[r²SCAN] TaNb7C4N4 (space group C2): minimum distance from Ta to its nearest neighbors = 2.216 Å, maximum first-shell bond length around tantalum = 2.236 Å
[PBE0@PBE] Hf2ZrSe6, sheet: IP = 6.2 eV